Calculated properties

gaseous ZrBr4 / PBE0-D3(BJ) / μ 0.00 D / ε_HOMO -8.85 eV / theoretical HOMO–LUMO gap 6.05 eV / zero-point energy (ZPE) 9.1 kJ/mol / S⦵(298 K) 397 J/(mol K) / strongest IR band position (harmonic) 317 cm-1
gaseous W(vinyl)Cl5, name: pentachloro(vinyl)tungsten / ωB97M-V without VV10//ωB97X-D3(BJ) / dipole moment μ 2.12 D
gaseous Co(CO)(NO)(CNMe), name: carbonyl(methyl isocyanide)(nitrosyl)cobalt / ωB97M-V without VV10//ωB97X-D3(BJ) (remark: spin-contaminated) / dipole moment μ 7.34 D
gaseous Lu(NEtMe)3 / PBE0-D3(BJ) / μ 3.25 D / ε_HOMO -5.29 eV / theoretical HOMO–LUMO gap 4.16 eV / zero-point energy (ZPE) 857.0 kJ/mol / S⦵(298 K) 604 J/(mol K) / strongest IR band position (harmonic) 2938 cm-1
gaseous ZnCl(iPr-amd), name: chloro(N,N'-diisopropylacetamidinato)zinc / ωB97M-V without VV10//ωB97X-D3(BJ) / dipole moment μ 5.59 D
gaseous [Be(OiPr)2]2 / PBE0-D3(BJ) / μ 0.02 D / ε_HOMO -7.23 eV / theoretical HOMO–LUMO gap 6.93 eV / zero-point energy (ZPE) 1053.9 kJ/mol / S⦵(298 K) 676 J/(mol K) / strongest IR band position (harmonic) 1271 cm-1
gaseous SiH3CH3 / ωB97X-D3(BJ) / μ 0.83 D
gaseous Bi(Me)3, from the crystal with space group P-1, 2 formula units per primitive cell / rev-vdW-DF2 / μ 0.37 D / minimum harmonic wave number 77 cm-1 / mean Bi-C bond length 2.282 angstrom
gaseous Pt(CH3)2 / ωB97X-D3(BJ) / μ 0.38 D
gaseous AsH2(OSiMe3) / PBE0-D3(BJ) / μ 1.06 D / ε_HOMO -7.54 eV / theoretical HOMO–LUMO gap 7.00 eV / zero-point energy (ZPE) 343.5 kJ/mol / S⦵(298 K) 431 J/(mol K) / strongest IR band position (harmonic) 936 cm-1
Fe–Br pair (neutral atoms, isolated), lowest electronic state found, positive when Br carries the partial positive charge / scalar-relativistic r²SCAN / dipole moment with the atoms 0.25 Å apart -0.46 D / dipole moment with the atoms 0.3 Å apart 0.95 D / dipole moment with the atoms 0.35 Å apart 0.30 D / dipole moment with the atoms 0.4 Å apart 2.66 D / dipole moment with the atoms 0.45 Å apart 2.73 D / dipole moment with the atoms 0.5 Å apart 3.10 D
gaseous CuHF, name: fluorohydridocopper / ωB97M-V without VV10//ωB97X-D3(BJ) / dipole moment μ 2.29 D
gaseous Hf(OSi(OSiH3)3)(CH3)Cp2 / ωB97X-D3(BJ) / μ 3.29 D
an isolated pair of neutral Sn and Cs atoms, lowest electronic state found, positive if the Cs end is positive / scalar-relativistic r²SCAN / dipole moment with the atoms 0.35 Å apart 0.58 D / dipole moment with the atoms 0.4 Å apart 2.54 D / dipole moment with the atoms 0.45 Å apart 0.64 D / dipole moment with the atoms 0.5 Å apart 0.02 D / dipole moment with the atoms 0.6 Å apart 0.16 D / dipole moment with the atoms 0.7 Å apart 0.91 D
gaseous Mo(N(CH3)2)3(OSiH3) / ωB97X-D3(BJ) / μ 2.41 D
gaseous SiEtCl2, name: dichloro(ethyl)silicon / ωB97M-V without VV10//ωB97X-D3(BJ) / dipole moment μ 2.12 D